Computed values

Task: estimate the rev-vdW-DF2 result for F-precovered Ir(111) (13.6 F per nm²) with adsorbed H2 (simulation cell of 1.03 nm² in the surface plane).
Answer: nearest surface Ir distance from adsorbate H 1.74 Å and r(H–H) within the adsorbate 0.90 Å